| Crystal | Symmetry | Method | Result |
|---|---|---|---|
| NiPtAu | I4mm, #107 | r2SCAN | calculated band gap 0.00 eV |
| Y4RhSe3 | Cmmm, #65 | r2SCAN | absorption of a small sphere in water (400 to 700 nm) 14 μm²/μm³; absorption of a small sphere in water (700 to 1350 nm) 16 μm²/μm³ |